crystal & space group & case & method & remark & result \\
\hline
Mo/Mo(2 ML)/Ta(110) (single adatom, pseudomorphic film) & - & - & transition-state theory on RPBE with r2SCAN+rVV10's prefactor & not checked against measurements; the added element's arrangement is assumed & single-path hopping rate in the most favorable direction at 25 °C 240 s⁻¹; single-path hopping rate in the most favorable direction at 100 °C 22000 s⁻¹; single-path hopping rate in the most favorable direction at 250 °C 3.8e+06 s⁻¹; single-path hopping rate in the most favorable direction at 400 °C 6.7e+07 s⁻¹ \\
the gas-phase dissociation AlCl(NEtMe) → Al(NEtMe) + Cl & - & - & r2SCAN-D4//ωB97X-D3(BJ) & not checked against measurements & bond dissociation energy D_0 3.64 eV \\
gaseous SF⁺ & - & triplet, cation of: sulfur monofluoride & ωB97M-V//ωB97X-D3(BJ) & the singlet is spin-contaminated, so the true gap is probably about twice this & E_el(S = 0) − E_el(S = 1) 0.44 eV \\
7.6×10²⁰ cm⁻³ Bi-doped SiC (polytype 3C, F-43m, C-site dopant fraction 1.56%) & - & periodic dopants in the neutral charge state, lattice vectors of the r2SCAN-relaxed undoped host, spin-orbit effects omitted & TASK on r2SCAN geometries & not checked against measurements; the valence band edge is ill-defined & calculated mean energy of the Bi p level in the gap (above the valence band edge) 0.29 eV; calculated bottom of the Bi p level in the gap (above the valence band edge) -0.22 eV; calculated top of the Bi p level in the gap (above the valence band edge) 0.59 eV; occupancy of the Bi p level in the band gap 100 %; share on Bi of the Bi p level in the gap 27 % \\
bare bixbyite In2O3(111) & - & reaction SiMe3(NMe2) → SiMe3* + NMe2* (dissociative adsorption), lateral cell area of 1.78 nm² & r2SCAN+rVV10 & - & Bader charge of the reacting In atom at the transition state 1.91 e; Bader charge of the reacting O atom at the transition state -1.45 e; Bader charge of the reacting Si atom at the transition state 2.95 e; Bader charge of the reacting N atom at the transition state -1.20 e \\
gas-phase reaction RuCp2 + Si(OH)3(Si(OH)3) → Ru(Si(OH)3)Cp + Si(OH)3(cyclo[CHCHCHCHCH]) & - & second reactant: a molecular model of an oxygen vacancy, which is an Si-Si bond; surface modeled: silica & ωB97M-V//ωB97X-D3(BJ) & not checked against measurements & 298 K enthalpy of the transition structure for elementary step 1 of 2 on the singlet PES relative to infinitely separated reactants 158.0 kJ/mol \\
monoclinic ZrO2 & - & defect pair of an O vacancy and Cl substituting for O, charge -2, spin 1/2, on the O site with 4 Zr at a mean 2.21 Å and the O site with 3 Zr at a mean 2.09 Å, about C1 symmetry, nucleus: O with 4 Zr at 2.14 to 2.30 Å, 2.3 Å from the atom with the most spin & DD-PBE0 on HSE06 geometries & the sign means little, as η is near 1 & ¹⁷O quadrupole coupling constant 0.53 MHz \\
a-In–Ga–Zn–O with cation ratio In:Ga:Zn = 1:3:2 & - & H atom (neighbours Ga at 1.62 Å (which has 3 O), Ga at 1.84 Å (3 O); nearest O at 2.83 and 2.90 Å) at an O vacancy holding one H (charge 0; as H on metal; the missing O was bonded to 2 Ga and 1 Zn; nearest metals Ga at 1.8 Å, Ga at 1.9 Å, Zn at 2.6 Å, Ga at 3.5 Å and Zn at 3.6 Å) & LAK on r2SCAN geometries & a learned potential made the glass; this form is never the stable one in HSE06 & s-orbital spin population in the atom's PAW sphere 0.000 electrons \\
the gas-phase ligand exchange IrCl(CO)3 + BH3 → IrH(CO)3 + BH2Cl & - & - & ωB97X-D3(BJ) & - & Ir-H bond length in the first product (bond formed by the reaction) 1.65 Å; Ir-H Mayer BO (bond formed, product 1) 0.78; Hirshfeld atomic charge of iridium in product 1 -0.10 e \\
Ca3Pd & #62 & relaxed using the r2SCAN functional, c the shortest axis and b the longest & r2SCAN + spin-orbit coupling & - & (ρ₀λ)_a, constant mean free path 27.0 ×10⁻¹⁶ Ω m²; b-axis ρ₀λ figure of merit in the constant-mean-free-path approximation 35.1 ×10⁻¹⁶ Ω m²; ρλ along the c axis at constant λ 24.4 ×10⁻¹⁶ Ω m²; ρ_0λ from the directionally averaged conductivity in the constant-mean-free-path approximation 28.2 ×10⁻¹⁶ Ω m² \\
atomic O adsorbate/Rh(111) system & - & - & optB88-vdW//rev-vdW-DF2 & the same calculation in rev-vdW-DF2 missed its lab check & formation energy referenced to gas-phase H2O and H2 0.16 eV \\
2×1-reconstructed Si(001), otherwise H-terminated & - & reaction Si2H6(g) → Si2H5* + H* (dissociative adsorption) at the two atoms of one dimer (bare Ge and bare Ge), lateral cell area of 2.36 nm² & transition-state theory on RPBE//r2SCAN+rVV10 & r2SCAN+rVV10 missed its lab check on barriers & log₁₀ of the rate of crossing the barrier from the gas, per free site, in s⁻¹, at p = 1 Torr and T = 400 °C -3.6; log₁₀ of the rate of crossing the barrier from the gas, per free site, in s⁻¹, at p = 1 Torr and T = 600 °C -2.3; log₁₀ of the rate of crossing the barrier from the gas, per free site, in s⁻¹, at p = 1 Torr and T = 800 °C -1.4; log₁₀ of the rate of crossing the barrier from the gas, per free site, in s⁻¹, at p = 1 Torr and T = 1000 °C -0.8 \\